First-principles data

formula	case	theory	remark	result
CH3I* on Al-terminated RuAl(100)	-	rev-vdW-DF2	-	d(I_ads–Al_surf), shortest 2.93 Å; d(C–H) in the adsorbate 1.09 Å; d(C–I) in the adsorbate 2.19 Å
CH3I* on Al-terminated Al3Ta(110)	-	rev-vdW-DF2	-	d(I_ads–Al_surf), shortest 3.00 Å; longest carbon-hydrogen bond length in the adsorbate 1.10 Å; d(C–I) in the adsorbate 2.17 Å
HI on the Al-terminated CuAl2(001) slab (θ phase, initial O adatom density 13.7 per nm²)	simulation cell of 1.46 nm² in the surface plane	rev-vdW-DF2	the surface itself rearranges; the layer rearranges into a lower form than its reference; an adsorbed state may be short-lived; the layer has a lower arrangement that the search missed; may include a further rebuilding of the surface	d(I_ads–Al_surf), shortest 3.01 Å; d(I–H) in the adsorbate 1.64 Å